Computed values

With r²SCAN+rVV10, we obtain for a surface Hf atom (bonded to 4 O and 3 Cl; 2.1 Å below the surface's top heavy atom; one of 3 alike) of chlorinated monoclinic HfO2(-111), with 2.3 terminal Cl and 6.9 bridging Cl per nm² a minimum bond distance r$_{min}$(Hf–O) of 2.01 Å, a largest bond length d(Hf–O) of 2.18 Å, a minimum bond distance r$_{min}$(Hf–Cl) of 2.56 Å and a largest bond length d(Hf–Cl) of 2.68 Å.